Computed values

formula; symmetry; case; functional; remark; result
GeTaV (100); P4/nmm; t_film = 8.9 Å; PET-OMat-S (machine-learned potential); -; E_surf 2.38 J m⁻²
Al3Ga2Mg2 (100); C2/m; t_film = 14.2 Å; HSE; -; E_vac − EF 4.01 eV
Al8NbTi3; Cm; -; MACE-MPA-0 (machine-learned potential); -; "Hill-averaged shear modulus GH 77.78 GPa; Young's modulus E in the Hill approximation 195.0 GPa; max. Γ phonon freq. (computed cell) 380.5 cm-1; ΔE_mix vs. Cmmm TiAl2 and Cmmm NbAl2 -7.872 meV/atom; isotropic Poisson ratio (VRH) 0.254; speed of sound (longitudinal, polycrystalline) 7.722 km s⁻¹"
ordered In0.6Ga0.4Te; I4/mmm; -; PET-OMat-S (machine-learned potential); -; "c44 18.92 GPa; isotropic Poisson ratio (VRH) 0.302; speed of sound (longitudinal, polycrystalline) 3.147 km s⁻¹; polycrystalline transverse sound velocity 1.675 km s⁻¹; ΘD (elastic) 180.8 K"
L12 Al3Ti (111); -; t_film = 6.8 Å; rev-vdW-DF2; -; density of electronic states g(E) within roughly 0.2 eV on either side of the Fermi level 0.568 states/eV per atom
tetragonal O3PbTi; -; Sc_{Pb}, 1 out of 8; HSE; -; "calculated largest energy gap near the Fermi level 2.451 eV; calculated energy of the lowest unoccupied state relative to the highest occupied state 0.694 eV; total magnetization of the cell 1 Bohr magnetons; largest atomic spin magnetic moment 0.333 Bohr magnetons"
ordered CoSbTe0.25S0.75; P1; -; OFR2; doubtful: the average over energy may be far from the value at the Fermi level itself, and can even change the other way; density of electronic states g(E) within roughly 0.4 eV on either side of the Fermi level 0.270 states/eV per atom
Mo3Ta3W2; R-3m; neutral V_{Ta}, 32-site supercell; r²SCAN; -; density of electronic states g(E) within roughly 0.4 eV on either side of the Fermi level 0.656 states/eV per atom
WZn3Zr4 (110); P4/mmm; t_film = 4.7 Å; HSEsol; doubtful: it includes the strain energy of another functional's geometry; E_surf 2.03 J m⁻²
Co8Al; I4/mmm; (001) surface, 5.2 Å film; r²SCAN; -; magnetic moment 1.62 Bohr magnetons per atom
AgNi2GaF8; Cmmm; (010) surface, 10.1 Å film; GGA-PBEsol; -; E_surf 0.35 J m⁻²
AgBaZn2; R-3m; -; optB88-vdW; -; calculated band gap 0.00 eV
Hg3SSe2 (100); Cmc21; t_film = 19.2 Å; HSE; -; electron affinity 5.04 eV
GaRhSr2; R3m; -; HSE; -; density of electronic states g(E) within roughly 0.4 eV on either side of the Fermi level 0.614 states/eV per atom
NbPd (101); P4/mmm; t_film = 11.5 Å; SCAN+rVV10; -; E_surf 2.42 J m⁻²
CaO6PdSe; P312; -; MACE-MPA-0 (machine-learned potential); -; mean atomic volume 12.7 Å³/atom